[r2SCAN] ordered Si0.5Ge0.25Sn0.25(11-20) (#156), 6.2 Å film, hydrogen-capped: EA = 3.01 eV
[PBE] AgIO3 (silver iodate) (#173): calculated maximum gap around the Fermi energy = 2.256 eV, calculated HOMO-LUMO gap = 2.256 eV [experiment: AgIO3 (Pca21): band gap 3.4 eV (approximate value)]
[PBE0@PBE] ordered Hf0.5Zr0.5S2 (#12), free-standing 2D crystal, 2 layers: EA = 4.58 eV
[PBEsol] CdZnO2 (P3m1), N substituting for O (next to 1 Cd and 3 Zn), 1 in 18: a-axis lattice constant = 3.378 Å, c-axis length = 5.628 Å, mean dopant-site bond length (CN = 4) = 2.020 Å, relative change in volume per atom = -0.201 %
[PBE] Na2 O2 Pt1 (#71), neutral sodium monovacancy, under -1.2% of biaxial strain in the (001) plane, 35-atom cell: total spin magnetic moment of the cell = 0.999 μ_B, largest local magnetic moment (spin contribution) = 0.091 μ_B
[HSE06@PBE] Al2 Ga1 Li3 O6(10-10) (#157), 4.6 Å film: E_vac − E_VBM = 7.35 eV
[LDA] KMo3S3 (P63/m), (0001) surface, 10.9 Å film: surface formation energy = 1.27 J/m2
[PBE] C2 Hf1 Si1(11-20) (#186), 5.0 Å film: calculated band gap E_g = 0.00 eV
[PBEsol] B1 In1 Sb2(11-20) (#156), 4.0 Å film: E_vac − E_VBM = 4.95 eV
[HSEsol] Bi1 S3 Sb1, free-standing 2D crystal: calculated maximum gap around the Fermi energy = 1.341 eV, calculated HOMO-LUMO gap = 1.341 eV
[PW91] zinc-blende Si0.5Ge0.5(110), 3.9 Å film, hydrogen-capped: E_vac − E_VBM = 5.05 eV
[PBE+D3(BJ)] Hf1 Se6 Zr2 (#12), free-standing 2D crystal, 2 layers: calculated band gap E_g = 0.30 eV
[PBE] Co1 Cu2(100) (#12), 12.2 Å film: vacuum work function = 4.91 eV
[LDA] ordered MgS0.5Se0.5(11-20) (#160), 8.3 Å film: E_vac − E_VBM = 6.45 eV
[HSE06@PBE] α-LiAlO2 (R-3m): calculated band gap E_g = 8.32 eV
[PET-OMat-S (machine-learned potential)] Pd1 Pt1 Si1 (#6): θ_D from elastic constants = 271.3 K